{"formula": "Au1 Ba2 Ir3 Sn4", "sg": "P-4m2", "xc": "r2SCAN", "Im ε_inter at ħω = 3 eV": 7.1, "Im ε_inter at ħω = 5 eV": 6.3}
{"formula": "Al2 Ir1", "sg": "Pnma", "xc": "r2SCAN", "Im ε_inter at ħω = 3 eV": 13, "Im ε_inter at ħω = 5 eV": 14}
{"formula": "B1 Si3 V5", "sg": "P6_3/mcm", "xc": "r2SCAN", "Im ε_inter at ħω = 3 eV": 13, "Im ε_inter at ħω = 5 eV": 9.8}
{"formula": "Mg17 Y2", "sg": "R-3m", "xc": "r2SCAN", "Im ε_inter at ħω = 3 eV": 6.6, "Im ε_inter at ħω = 5 eV": 1.3}
{"formula": "Al1 Pd1 Rh1 Sc1", "sg": "F-43m", "xc": "r2SCAN", "Im ε_inter at ħω = 0.5 eV": 55, "Im ε_inter at ħω = 0.75 eV": 13, "Im ε_inter at ħω = 1 eV": 13, "Im ε_inter at ħω = 1.25 eV": 18, "Im ε_inter at ħω = 1.5 eV": 16, "Im ε_inter at ħω = 2 eV": 8.2}
{"formula": "Mn1 Ni1 V6", "sg": "Pm-3", "xc": "r2SCAN", "Im ε_inter at ħω = 3 eV": 19, "Im ε_inter at ħω = 5 eV": 9.7}
{"formula": "Au1 Ta2 W1", "sg": "Cmmm", "xc": "r2SCAN", "Im ε_inter at ħω = 3 eV": 17, "Im ε_inter at ħω = 5 eV": 14}
{"formula": "Ag1 Ga2 Pt9", "sg": "P4/mmm", "xc": "r2SCAN", "Im ε_inter at ħω = 0.5 eV": 72, "Im ε_inter at ħω = 0.75 eV": 59, "Im ε_inter at ħω = 1 eV": 44, "Im ε_inter at ħω = 1.25 eV": 34, "Im ε_inter at ħω = 1.5 eV": 31, "Im ε_inter at ħω = 2 eV": 31}
{"formula": "Al3 Rh4 Zr1", "sg": "R-3m", "xc": "r2SCAN", "Im ε_inter at ħω = 3 eV": 12, "Im ε_inter at ħω = 5 eV": 10}
{"formula": "Hf2 In3 Pd4", "sg": "P-3m1", "xc": "r2SCAN", "Im ε_inter at ħω = 3 eV": 14, "Im ε_inter at ħω = 5 eV": 11}
{"formula": "Ba1 O6 Os1 Sc1", "sg": "P312", "xc": "r2SCAN", "Im ε_inter at ħω = 0.5 eV": 3.8, "Im ε_inter at ħω = 0.75 eV": 0.48, "Im ε_inter at ħω = 1 eV": 0.00, "Im ε_inter at ħω = 1.25 eV": 0.00, "Im ε_inter at ħω = 1.5 eV": 0.00, "Im ε_inter at ħω = 2 eV": 0.18}
{"formula": "Ge2 Ir2 Mg1 Zn3", "sg": "P3m1", "xc": "r2SCAN", "Im ε_inter at ħω = 3 eV": 11, "Im ε_inter at ħω = 5 eV": 11}
{"formula": "Ge4 Pt2 Y3", "sg": "C2/m", "xc": "r2SCAN", "Im ε_inter at ħω = 0.5 eV": 52, "Im ε_inter at ħω = 0.75 eV": 40, "Im ε_inter at ħω = 1 eV": 30, "Im ε_inter at ħω = 1.25 eV": 22, "Im ε_inter at ħω = 1.5 eV": 18, "Im ε_inter at ħω = 2 eV": 16}
{"formula": "Ba2 Ga1 In7", "sg": "P-4m2", "xc": "r2SCAN", "Im ε_inter at ħω = 3 eV": 13, "Im ε_inter at ħω = 5 eV": 4.3}
{"formula": "Al2 Hf1 Pt1", "sg": "Cmcm", "xc": "r2SCAN", "Im ε_inter at ħω = 3 eV": 13, "Im ε_inter at ħω = 5 eV": 10}
{"formula": "MgNiSn", "sg": "P4/nmm", "xc": "r2SCAN", "Im ε_inter at ħω = 3 eV": 14, "Im ε_inter at ħω = 5 eV": 8.1}
{"formula": "BiU2N2", "sg": "I4/mmm", "xc": "r2SCAN", "Im ε_inter at ħω = 0.5 eV": 20, "Im ε_inter at ħω = 0.75 eV": 18, "Im ε_inter at ħω = 1 eV": 21, "Im ε_inter at ħω = 1.25 eV": 16, "Im ε_inter at ħω = 1.5 eV": 13, "Im ε_inter at ħω = 2 eV": 14}
{"formula": "Nb14 Ta1 Ti1", "sg": "Cmmm", "xc": "r2SCAN", "Im ε_inter at ħω = 0.5 eV": 98, "Im ε_inter at ħω = 0.75 eV": 26, "Im ε_inter at ħω = 1 eV": 16, "Im ε_inter at ħω = 1.25 eV": 15, "Im ε_inter at ħω = 1.5 eV": 15, "Im ε_inter at ħω = 2 eV": 16}
{"formula": "Pd1 Rb1 Se1", "sg": "C2/m", "xc": "r2SCAN+rVV10", "Im ε_inter at ħω = 0.5 eV": 0.62, "Im ε_inter at ħω = 0.75 eV": 0.69, "Im ε_inter at ħω = 1 eV": 2.5, "Im ε_inter at ħω = 1.25 eV": 1.4, "Im ε_inter at ħω = 1.5 eV": 0.75, "Im ε_inter at ħω = 2 eV": 2.0}
{"formula": "C15b ZrCu5", "xc": "r2SCAN", "Im ε_inter at ħω = 3 eV": 11, "Im ε_inter at ħω = 5 eV": 9.3}
{"formula": "Bi4 Hf1", "sg": "P4/mcc", "xc": "r2SCAN+rVV10", "Im ε_inter at ħω = 3 eV": 19, "Im ε_inter at ħω = 5 eV": 7.6}
{"formula": "Pd3 Pt3 Zr2", "sg": "Pmmm", "xc": "r2SCAN", "Im ε_inter at ħω = 3 eV": 25, "Im ε_inter at ħω = 5 eV": 9.3}
{"formula": "YNiRh", "sg": "Imma", "xc": "r2SCAN", "Im ε_inter at ħω = 0.5 eV": 59, "Im ε_inter at ħω = 0.75 eV": 55, "Im ε_inter at ħω = 1 eV": 55, "Im ε_inter at ħω = 1.25 eV": 43, "Im ε_inter at ħω = 1.5 eV": 27, "Im ε_inter at ħω = 2 eV": 23}
{"formula": "Au1 Ba4", "sg": "Pm-3m", "xc": "r2SCAN", "Im ε_inter at ħω = 0.5 eV": 54, "Im ε_inter at ħω = 0.75 eV": 25, "Im ε_inter at ħω = 1 eV": 23, "Im ε_inter at ħω = 1.25 eV": 23, "Im ε_inter at ħω = 1.5 eV": 15, "Im ε_inter at ħω = 2 eV": 6.9}
{"formula": "Ga2 Ni6 Tm3", "sg": "Im-3m", "xc": "r2SCAN", "Im ε_inter at ħω = 3 eV": 10, "Im ε_inter at ħω = 5 eV": 5.8}
{"formula": "Mg1 Sr3 Zn1", "sg": "Cmcm", "xc": "r2SCAN", "Im ε_inter at ħω = 0.5 eV": 69, "Im ε_inter at ħω = 0.75 eV": 29, "Im ε_inter at ħω = 1 eV": 18, "Im ε_inter at ħω = 1.25 eV": 16, "Im ε_inter at ħω = 1.5 eV": 13, "Im ε_inter at ħω = 2 eV": 5.7}
{"formula": "Al8 Pd2 Sr1", "sg": "C2/m", "xc": "r2SCAN", "Im ε_inter at ħω = 3 eV": 19, "Im ε_inter at ħω = 5 eV": 5.3}
{"formula": "Co5 Ta1 V2", "sg": "I4/mmm", "xc": "r2SCAN", "Im ε_inter at ħω = 3 eV": 26, "Im ε_inter at ħω = 5 eV": 11}
{"formula": "Al2 Cu1 Hf2 Pd3", "sg": "P3m1", "xc": "r2SCAN", "Im ε_inter at ħω = 3 eV": 15, "Im ε_inter at ħω = 5 eV": 7.3}
{"formula": "Ag1 Ca1 Ga1 Sr1", "sg": "Amm2", "xc": "r2SCAN", "Im ε_inter at ħω = 0.5 eV": 45, "Im ε_inter at ħω = 0.75 eV": 39, "Im ε_inter at ħω = 1 eV": 21, "Im ε_inter at ħω = 1.25 eV": 20, "Im ε_inter at ħω = 1.5 eV": 16, "Im ε_inter at ħω = 2 eV": 8.0}
{"formula": "Ru1 Ti6 Zn5", "sg": "Cmmm", "xc": "r2SCAN", "Im ε_inter at ħω = 0.5 eV": 49, "Im ε_inter at ħω = 0.75 eV": 42, "Im ε_inter at ħω = 1 eV": 38, "Im ε_inter at ħω = 1.25 eV": 33, "Im ε_inter at ħω = 1.5 eV": 36, "Im ε_inter at ħω = 2 eV": 24}
{"formula": "Au2 Ir1 Sc4", "sg": "R-3m", "xc": "r2SCAN", "Im ε_inter at ħω = 0.5 eV": 45, "Im ε_inter at ħω = 0.75 eV": 32, "Im ε_inter at ħω = 1 eV": 41, "Im ε_inter at ħω = 1.25 eV": 36, "Im ε_inter at ħω = 1.5 eV": 22, "Im ε_inter at ħω = 2 eV": 11}